Q: What does DFT-LDA give for the (100) surface of LaVO4 (P4/nbm) (8.6 Å film)?
A: The conduction band minimum below the vacuum level is 4.4 eV.

Q: What does HSE06 hybrid DFT give for K on the Ti site (15-fold site) in Ti5Sn3 (P63/mcm) (1-in-20 replacement)?
A: The energy of substitution is 3.4 eV.

Q: What does DFT (PBEsol) give for the Sr$_2$AuSb(110) surface (Fm$\bar{3}$m, no. 225) (11.0 Å film)?
A: The E$_{vac}$ − E$_{VBM}$ is 3.2 eV.

Q: What does r2SCAN meta-GGA give for Si$_\text{O}$ (6-fold site) in hexagonal lanthanum(III) oxide (1 in 18)?
A: The energy of substitution is 8.8 eV.

Task: estimate the r2SCAN+rVV10 result for P substituting for Se (site 5 of 8) in TaSn2PtSe8 (P3m1) (1 in 32).
Answer: DOS within ~0.4 eV of E$_F$ 0.247 states/eV per atom

Q: What does r2SCAN meta-GGA give for P$_\text{C}$ (site 1 of 2) in Ti$_4$C$_3$Sb (P6$_3$/mmc, no. 194) (5.56% P)?
A: The DOS within ~0.4 eV of E$_F$ is 0.427 states/eV per atom.

Task: estimate the CAM-B3LYP result for Mn$_\text{Si}$ in tetragonal silicon(IV) sulfide (1 in 8) (remark: doubtful).
Answer: calculated widest band gap in the vicinity of the Fermi level 1.702 eV

Task: estimate the HSE06 hybrid DFT result for Ir$_\text{In}$ in wurtzite indium monophosphide (1 in 18) (remark: doubtful).
Answer: total spin moment per cell 2 Bohr magnetons and highest spin moment of any atom 0.697 Bohr magnetons